First-principles data

| Formula | Symmetry | Case | Method | Electron effective mass [m0] |
|---|---|---|---|---|
| BaSrSnTiO6 | Pmm2 | - | GGA-PBEsol | 0.57 |
| Zn8S2Se3Te3 | Pm | -4.5% biaxial strain in the (001) plane, other dimensions held | GLLB-SC | 0.14 |